Simulation summary

methylated amorphous SiO2 with 2.8 Si-CH3/nm² and 1.4 OH/nm² (model of SiOCH), reaction [C4H10O3P]* + Ru(PhEt)(Et-chd) → [C4H10O3P]Ru(PhEt)* + Et-chd (Ru(PhEt)(Et-chd) = (1-ethyl-1,4-cyclohexadiene)(ethylbenzene)ruthenium) at a full inhibitor layer of butylphosphonic acid (bound by BuPO3H2 + OH* → PC4H10O3* + H2O; 0.7 per nm²), 1.45 nm² supercell | HSE06-D3(BJ)//r2SCAN+rVV10 (remark: not checked against measurements; from a constrained structure, not a true saddle; one patch of a glass that a learned potential made; the constraint may raise the top; the products lie above the transition state; the slab may have a lower form) | E_TS relative to the separated reactants: 1.85 eV
non-crystalline Si3N4 with 4.3 surface NH2 and 4.3 surface NH per square nanometer, reaction N-H* + WF6 → N-WF5* + HF at a full inhibitor layer of acetic acid (bound by AcOH + NH2* → C2H3O2* + NH3; 4.3 per nm²), less one molecule per cell,, 1.16 nm² supercell | r2SCAN+rVV10 (remark: not checked against measurements; its edge-sharing tetrahedra may be unusually reactive; one patch of a glass that a learned potential made; the slab has a lower form) | E_TS relative to the separated reactants: 0.40 eV | transition-state energy relative to the adsorbed state: 1.24 eV | E_TS(inhibited) − E_TS(uninhibited), each at its best site: 0.84 eV | ΔE_rxn (separated reactants → adsorbed products): -0.88 eV | reaction energy from the separated reactants to the separated products: -0.17 eV
bare Ru(0001) surface, reaction [C6H17N2Si]* + Ru(dmpd)2 → dmpd* + [C6H17N2Si]Ru(dmpd)* (Ru(dmpd)2 = bis(2,4-dimethylpentadienyl)ruthenium) at a full inhibitor layer of bis(dimethylamino)dimethylsilane (bound by SiMe2(NMe2)2 → SiC6H17N2* + ½ H2; 1.9 per nm²), 1.57 nm² supercell | optB88-vdW//r2SCAN+rVV10 (remark: not checked against measurements; from a constrained structure, not a true saddle) | E_TS relative to the separated reactants: 2.83 eV | transition-state energy relative to the adsorbed state: 3.77 eV
bare W(110) surface, reaction HfCp(NMe2)3 → C11H22HfN3* + H* (by C-H scission; HfCp(NMe2)3 = (cyclopentadienyl)tris(dimethylamido)hafnium) at a full inhibitor layer of butyl(dimethylamino)dimethylsilane (bound by SiMe2(nBu)(NMe2) → SiC8H20N* + ½ H2; 2.0 per nm²), less one molecule per cell,, 1.48 nm² supercell | r2SCAN+rVV10 (remark: not checked against measurements; the top may be a constrained point on the way into the layer) | E_TS relative to the separated reactants: -0.65 eV | E_TS(inhibited) − E_TS(uninhibited), each at its best site: 2.56 eV
a-HfO2 (6.7 OH/nm²), reaction O-H* + Hf(MeCp)2Me(OMe) → O-Hf(MeCp)2Me* + MeOH (Hf(MeCp)2Me(OMe) = methoxo(methyl)bis(methylcyclopentadienyl)hafnium) at a full inhibitor layer of (dimethylamino)trimethylsilane (bound by SiMe3(NMe2) + H* → SiC3H9* + C2H7N; 2.5 per nm²), 1.19 nm² supercell | r2SCAN+rVV10 (remark: not checked against measurements; a surface atom is drawn up, over an unknown barrier; an unconfirmed saddle; one patch of a glass that a learned potential made) | E_TS relative to the separated reactants: 1.50 eV | transition-state energy relative to the adsorbed state: 2.32 eV | E_TS(inhibited) − E_TS(uninhibited), each at its best site: 2.21 eV
a-Al2O3 (7.2 OH/nm²), reaction O-H* + SiH3Cl → O-SiH3* + HCl, 1.11 nm² supercell | optB88-vdW//r2SCAN+rVV10 (remark: r2SCAN+rVV10 missed its lab check on barriers; a higher saddle may lie on the way; one patch of a glass that a learned potential made; other bonds change too; the saddle may be that of another motion; the slab has a lower form) | E_TS relative to the separated reactants: -0.32 eV